Within ωB97M-V//ωB97X-D3(BJ), gaseous CoCp(SMe2) (name: (cyclopentadienyl)(dimethyl sulfide)cobalt) is found to have a ground-state spin multiplicity of 3. gaseous Ni((CH3)3CNH)Cp was studied in ωB97M-V//ωB97X-D3(BJ), where its ground-state spin multiplicity equals 3. Within ωB97M-V//ωB97X-D3(BJ), gaseous W(OH)3Br2 is found to have a ground-state spin multiplicity of 2. Within ωB97M-V//ωB97X-D3(BJ), gaseous Fe(C2Me2)(CO)4⁺ (cation of: (2-butyne)tetracarbonyliron) is found to have a ground-state spin multiplicity of 2.